Computed values

Within r2SCAN+rVV10, the reaction Al-N + HCl → Al-Cl + H-N of one molecule with one Al-N bond in amorphous-phase Al3O3N (at one 1.97 Å bond picked for a low transition state and for a low product, with the attacked Al bonded to 2 O and 2 N, and the leaving N to 4 Al at angles of 106°, 113° and 117° to the bond) (remark: a learned potential made the glass) is found to have a calculated Eg (Γ point, unreacted cell without the molecule) of 3.76 eV.
The reaction Se-Se + H2 → Se-H + H-Se of one molecule with one Se-Se bond in amorphous As2Se3 (at one 2.37 Å bond picked for a low product, with the attacked Se bonded to 1 Se and 1 As, and the leaving Se to 1 Se and 1 As at an angle of 97° to the bond) was studied in PBE0-D3(BJ) on r2SCAN+rVV10 geometries (remark: a learned potential made the glass), where its calculated Eg (Γ point, unreacted cell without the molecule) equals 2.58 eV, its calculated supercell band gap at Γ with the unreacted molecule nearby equals 2.55 eV, its calculated zone-centre energy gap of the cell at the reaction's saddle point equals 2.29 eV and its calculated band gap Eg of the simulation cell (Γ point, product) equals 2.52 eV.